First-principles data

Within r2SCAN meta-GGA, Ru₂TiSr₆O₁₂ (space group C2/m) is found to have a vibrational free energy at 50 K of 55 meV atom⁻¹, a vibrational free energy at 100 K of 53 meV atom⁻¹, a vibrational free energy at 200 K of 41 meV atom⁻¹, a vibrational free energy at 298 K of 22 meV atom⁻¹, a vibrational free energy at 600 K of -78 meV atom⁻¹ and a vibrational free energy at 1000 K of -266 meV atom⁻¹.
Within HSE06 + spin-orbit coupling, p-type carriers in BiBa₄AsO (space group I4mm) is found to have a S (300 K, doping 1e+18 cm⁻³) of 357 μV/K, a S (300 K, doping 1e+19 cm⁻³) of 175 μV/K, a S (300 K, doping 1e+20 cm⁻³) of 58 μV/K and a S (300 K, doping 1e+21 cm⁻³) of 15 μV/K.
Negative charge carriers (e⁻) in glaserite-type V₂HoK₃O₈ was studied in HSE06 hybrid DFT, where its S (300 K, doping 1e+18 cm⁻³) equals -611 μV/K, its S (300 K, doping 1e+19 cm⁻³) equals -414 μV/K, its S (300 K, doping 1e+20 cm⁻³) equals -223 μV/K and its S (300 K, doping 1e+21 cm⁻³) equals -78 μV/K.
PbSeO4 (space group P21/c) was studied in r2SCAN meta-GGA, where its constant-volume specific heat (Cv, 298 K) equals 0.327 J/g·K.
Rh₂YGeSi (space group I4mm) was studied in r2SCAN meta-GGA, where its phonon energy at which the cumulative resistivity at 77 K reaches 50% of its total equals 16 meV.
Within r2SCAN + spin-orbit coupling, p-type carriers in Ga₂SrTe₄ (space group I422) (remark: The undoped crystal's own electrons and holes change the coefficient by 10 μV/K or more up to 10¹⁸ per cm³ at 600 K and up to 10¹⁹ at 900 K, and the second set's often at heavier doping and lower temperature too. Those values, of which some even have their sign reversed, hang on the gap, and on giving electrons and holes the same relaxation time. r2SCAN usually makes a gap too narrow. HSE06 gives these bands a gap of 0.71 eV) is found to have a peak τ-scaled power factor σS²/τ at 300 K of 6.1 ×10¹⁰ W/(m K² s), a peak τ-scaled power factor σS²/τ at 600 K of 19 ×10¹⁰ W/(m K² s) and a peak τ-scaled power factor σS²/τ at 900 K of 33 ×10¹⁰ W/(m K² s).
MoLa₂SiO₈ (space group P2₁/c) (at T = 300 K) was studied in r2SCAN meta-GGA, where its third-order force as a percentage of the second-order force for classical thermal displacements equals 14, its percentage of the inverse lifetime of heat-carrying phonons due to four-phonon collisions equals 9 and its Wigner coherence term as a percentage of total κ_L equals 33.
Within HSE06 + spin-orbit coupling, BeGeSb₂ (space group I-42d) is found to have an intrinsic carrier density at 300 K of 5.9e+15 per cm³, an intrinsic carrier density at 600 K of 6.4e+17 per cm³ and an intrinsic carrier density at 900 K of 4.2e+18 per cm³.
SnRb₂SbH (space group P2₁/m) was studied in r2SCAN+rVV10, where its vibrational free energy at 50 K equals 42 meV atom⁻¹, its vibrational free energy at 100 K equals 33 meV atom⁻¹, its vibrational free energy at 200 K equals 4 meV atom⁻¹, its vibrational free energy at 298 K equals -35 meV atom⁻¹, its vibrational free energy at 600 K equals -196 meV atom⁻¹ and its vibrational free energy at 1000 K equals -465 meV atom⁻¹.
BiSrO₃ (space group C2/c) was studied in r2SCAN + spin-orbit coupling (remark: The undoped crystal's own electrons and holes change the coefficient by 10 μV/K or more up to 10¹⁸ per cm³ at 600 K and up to 10¹⁹ at 900 K, and the second set's often at heavier doping and lower temperature too. Those values, of which some even have their sign reversed, hang on the gap, and on giving electrons and holes the same relaxation time. r2SCAN usually makes a gap too narrow. HSE06 gives these bands a gap of 1.29 eV), where its intrinsic carrier density at 600 K equals 4.7e+16 per cm³ and its intrinsic carrier density at 900 K equals 1.3e+18 per cm³.
Holes in Sr3Al2N4 (space group Pnna) was studied in HSE06 + spin-orbit coupling, where its S (600 K, doping 1e+18 cm⁻³) equals 760 μV/K, its S (600 K, doping 1e+19 cm⁻³) equals 562 μV/K, its S (600 K, doping 1e+20 cm⁻³) equals 363 μV/K and its S (600 K, doping 1e+21 cm⁻³) equals 161 μV/K.
Within r2SCAN meta-GGA, Er₂CuS₂O₁₄Te₂ (space group P-1) (at T = 600 K) is found to have a third-order force as a percentage of the second-order force for classical thermal displacements of 19, a percentage of the inverse lifetime of heat-carrying phonons due to four-phonon collisions of 25 and a Wigner coherence term as a percentage of total κ_L of 34.